We ran WC on ordered Ba$_{0.5}$Sr$_{0.5}$Cl$_{2}$ in P4/mmm (remark: doubtful: it includes the strain energy of another functional's geometry) and found that its energy of mixing from SrCl2 and BaCl2 in the Fm-3m structure is 7.753 meV/atom.